With CCSD(T)//ωB97X-D3(BJ), we obtain for the removal of one fluorine atom from an isolated HfF₄(OH₂) molecule to leave HfF₃(OH₂) (remark: not checked against measurements) an energy required to break the bond at T = 0 K of 7.00 eV.
Calculations on interstitial H next to interstitial O in bixbyite In2O3 in Ia-3 (net spin 1 μB at charge +2 and 0 μB at charge +1, in a metastable form at charge +2) with HISS (remark: the pair isn't bound at some charges; the host also self-traps holes; such values missed their lab check) yield a vertical excitation energy from the VBM to the defect level, initial charge state +2 of 2.42 eV.
With DFT-HSE06, we obtain for substitutional Ag on the Zn site (Ag_Zn) in orthorhombic ordered Mg₀.₅Zn₀.₅O in Pmc2₁, No. 26 (ordered phase of the alloy) a PL band width W(300 K) for electron capture by the 0 state of 0.63 eV.
With DFT-r2SCAN, we obtain for substitutional La on the C site (La_C) in orthorhombic CN₄Si₂ in Aea2, No. 41 a La site-projected magnetic moment inside the PAW augmentation sphere, defect charge +2 of -0.01 Bohr magnetons and a La site-projected magnetic moment inside the PAW augmentation sphere, defect charge -2 of 0.01 Bohr magnetons.
With HSE06+D3(BJ)//r2SCAN+rVV10, we obtain for Al_6 on β-Si₃N₄(101̄0) (4.5 NH₂ nm⁻² and 4.5 NH nm⁻²) (most stable structure located, not reacted with the substrate) (remark: the same calculation in r2SCAN+rVV10 missed its lab check; may include a change of the surface itself) a binding energy per atom relative to isolated adatoms (positive = bound) of 1.19 eV.
With DFT-r2SCAN, we obtain for an In atom (bonded to 5 O; to 6 O without the defect; 3.66 Å from the defect) at interstitial H (charge -1; as H on metal; nearest metals In at 1.8 Å, In at 2.8 Å, Zn at 2.9 Å, Ga at 3.2 Å and In at 3.2 Å) in amorphous phase of In-Ga-Zn-O with 10:1:1 cation stoichiometry (remark: not checked against measurements; a learned potential made the glass; usually not the lowest form at this charge; includes a lasting rearrangement of the glass; without the cell's charged background, about 0.2 eV higher per unit of positive charge; with the core hole its sign may differ) an initial-state indium 1s core-electron binding energy minus its mean value in the film without defects of -0.43 eV and an In 1s BE shift (initial state only, same atom, defective minus pristine) of -0.01 eV.
Calculations on reacted GaMe3 (split into C2H6Ga (on As) and CH3 (on Ga)) on bare In0.5Ga0.5As(110) (coverage 0.69 per nm²) with r2SCAN on r2SCAN+rVV10 geometries (remark: the alloy is an ordered stand-in; other products may be lower) yield a vacuum level with the adsorbate relative to that of the adsorbate-free surface of -0.35 eV.
With HSE06 on r2SCAN geometries, we obtain for the recoil ejection of MoCl3 from the surface of Cl-modified monolayer MoS₂ (2.9 Cl/nm²) (1.40 nm² cell, 0 K, initial velocity along the outward normal given to the whole MoCl₃ unit, which is anchored by 2 Mo-S bonds and whose Mo sits 2.06 Å below the top atom) (remark: not checked against measurements) an unrelaxed binding energy of MoCl₃ (cost of removal as a neutral unit, all atoms fixed) of 3.27 eV.
Calculations on substitutional Sb on the Al site (Sb_Al) in rhombohedral AlLaO₃ (net magnetization 0 μB (q = +2), 1 μB (q = +1)) with DD-r2SCAN (remark: one charge is never the lowest (negative U); from an extrapolated curve; such values missed their lab check) yield a Franck–Condon energy E_FC in final charge state +1, from the ground-state geometry of initial charge state +2 of 1.75 eV and a Huang–Rhys factor S for relaxation in charge state +1 from the geometry of charge state +2 of 26.
Calculations on the reaction Al* + F* + NH3(g) → Al(NH2)* + HF(g) at a top Al atom (originally bonded to 6 F) on α-AlF3(01-12) at its sixfold site (1.92 nm² cell) with rev-vdW-DF2//r2SCAN+rVV10 (remark: not checked against measurements) yield a ΔE of ligand uptake of 0.42 eV.
With r2SCAN+rVV10, we obtain for SiH₂Cl₂ on bare t-W₂N(001) (β-Mo₂N structure type) (coverage 0.68 × 10¹⁴ cm⁻², molecular state) (remark: the surface is metastable, as it has a lower form; at best metastable, as a reacted form is lower in r2SCAN+rVV10) a deformation energy of the surface of 0.08 eV, an adsorbate deformation energy of 0.04 eV, an interaction term of the adsorption energy, with adsorbate and surface in their deformed geometries of -1.16 eV, a nonlocal correlation contribution to the adsorption energy (dispersion) of -0.45 eV, a change in zero-point energy upon adsorption of 0.01 eV and a highest harmonic wavenumber of the adsorbate of 2256 cm^-1.
Calculations on an O atom (bonded to 1 In, 2 Ga and 1 Zn; 2.72 Å from the defect) at an O vacancy holding one H (charge +1; as H on metal; the missing O was bonded to 3 Ga and 1 Zn; nearest metals Ga at 1.8 Å, Ga at 2.0 Å, Ga at 2.4 Å, Zn at 2.6 Å and Ga at 3.6 Å) in amorphous phase of In-Ga-Zn-O with 1:4:1 cation stoichiometry with HSE06 on r2SCAN geometries (remark: such values missed their lab check; a learned potential made the glass) yield a C_Q(¹⁷O) of -2.09 MHz.
Calculations on Cl on C's site next to Sc on Si's site in 4H-SiC in P63mc (4H polytype, charge -2, on the C site with 4 Si at 1.88 to 1.90 Å and the Si site with 4 C at 1.88 to 1.89 Å, atom: Sc with 3 C at 2.07 to 2.14 Å and 1 Cl at 2.31 Å, part of the defect) with DFT-r2SCAN yield a net Bader charge on Sc in the ground state of 1.70 e.
Calculations on CH₃NC(CH₃)N_ad → CH₃CNCH₃_ad + N_ad on the (010) facet of ScSi terminated by both Sc and Si (axis lengths c < a < b) with r2SCAN+rVV10//rev-vdW-DF2 (remark: not checked against measurements) yield a reaction energy at infinite separation of the adsorbed species of 0.60 eV.
With r2SCAN+rVV10 on rescaled PBEsol geometries, we obtain for the step along [0-11] (that of faces tilted towards (100)) on the (211) surface of W in Im-3m (unreconstructed, one layer high, from the vicinal (411) surface with terraces 4.6 Å wide) (remark: this method missed its lab check; depends on the convention for the terraces' area, here their perpendicular projection) an E_step per period along the step of 638 meV and a step line energy of 142.3 meV/Å.
Calculations on a F interstitial defect (Fᵢ) in tetragonal N₃Nb₄ in I4/mmm, No. 139 (alternative low-energy configuration, F coordinated to 6 Nb and 5 N, 1.90 Å from the closest Nb site of the defect-free lattice) with DFT-r2SCAN (remark: not checked against measurements; the lowest interstitial has a host atom off its site, which may take a high barrier to reach) yield an energy relative to the most stable r2SCAN site (F with 6 Nb and 6 N neighbors, host N displaced off the lattice sites) excluding zero-point energy of 0.21 eV.
With DFT-PBEsol, we obtain for an adsorbed Au 5-mer on O-modified Mo(110) (2×1 adlayer, θ = 1/2, threefold-coordinated sites) (most stable structure located, not reacted with the substrate) (remark: the same calculation in r2SCAN+rVV10 missed its lab check; a larger cell may hold a lower, longer shape) a binding energy per atom relative to isolated adatoms (positive = bound) of 0.00 eV, an energy cost of splitting off one atom as an isolated adatom of -0.19 eV, a per-atom energy with the bulk metal as zero of 0.49 eV, an energy released per atom on forming the adsorbed cluster from free gas-phase atoms (positive if exothermic) of 3.25 eV and a dissociation energy into adsorbed 3-atom and 2-atom clusters of -0.83 eV.
With optB88-vdW//rev-vdW-DF2, we obtain for the reaction Ni(tmeda)Cl* + Al(C2H5)3Cl* → Ni(tmeda)(C2H5)Cl* + Al(C2H5)2Cl* on Al-terminated Ni2Al3(10-11) (tmeda: tetramethylethylenediamine) (remark: the same calculation in rev-vdW-DF2 missed its lab check; the path may rise further; only an estimate, as no saddle converged) a reaction barrier referenced to the separately adsorbed reactants of 1.10 eV.
With r2SCAN+rVV10//rev-vdW-DF2, we obtain for adsorbed SiH₂SiH₂ on the Ni-terminated δ-phase Ni₂Si(100) slab (lattice parameters b < a < c) with a preadsorbed Si coverage of 13.4 nm⁻² (A = 1.05 nm²) (remark: the same calculation in rev-vdW-DF2 missed its lab check on clean surfaces; the surface itself rearranges) a formation energy relative to SiH₄(g) and H₂(g) of -1.22 eV and a ΔΔE_ads vs. clean surface (positive = weaker binding) of 1.58 eV.
With HSE06 on r2SCAN geometries, we obtain for a Ga atom (bonded to 4 O; 3.07 Å from the defect) at an O vacancy (charge +2; the missing O was bonded to 3 Ga; nearest metals Ga at 2.3 Å, Ga at 2.3 Å, Ga at 2.5 Å, Ga at 3.1 Å and Ga at 3.1 Å) in Ga₂O₃ in the amorphous state (remark: such values missed their lab check; a learned potential made the glass) a quadrupole interaction constant C_Q of the ⁷¹Ga nucleus of -28.5 MHz.
With r2SCAN-D4//ωB97X-D3(BJ), we obtain for the gas-phase oxidative addition Rh(C₂H₄)₂(acac) + CH₄ → RhH(C₂H₄)₂(acac)(CH₃), acac = pentane-2,4-dionate (acac: acetylacetonate) (remark: the same calculation in ωB97M-V missed its lab check on activation energies) an enthalpy of activation at 298 K (singlet pathway, from separated reactants) of 141.0 kJ mol⁻¹.
With optB88-vdW//rev-vdW-DF2, we obtain for the reaction CF4* → CF3* + F* on Ir(100) (remark: the same calculation in rev-vdW-DF2 missed its lab check) an activation energy (E_a) relative to the adsorbed reactant state of 1.89 eV and a transition-state energy relative to the gas-phase reactant of 1.67 eV.
Calculations on a Ge dangling bond (backed by three Ge) with added OH near the interface of HfO2 on Ge(001) (0.6 Å into the Ge from interface 2, the lower (001) face of Ge against HfO2) with TASK (remark: one site in one model; one charge is only metastable; a lower structure may be missing; the passivant also bonds to other atoms; a nearby site is lower; a lower state of another sort isn't counted; its depth differs with its charge; the same calculation in HSE06 missed its lab check) yield a 0/-1 CTL with respect to the VBM of Ge of 1.85 eV.
With r2SCAN+rVV10//rev-vdW-DF2, we obtain for the reaction H2* → 2 H* on Si-terminated PtSi(011) (axes b < a < c) precovered with 6.3 Cl per nm² (1.58 nm² cell) (remark: the same calculation in rev-vdW-DF2 missed its lab check on clean surfaces' barriers; the surface itself rearranges) an activation energy (E_a) relative to the adsorbed reactant state of 0.57 eV, a reverse barrier referenced to the products adsorbed separately of 0.73 eV, a transition-state energy relative to the gas-phase reactant of 0.54 eV and a TS energy shift, covered minus clean surface, gas-referenced of 0.28 eV.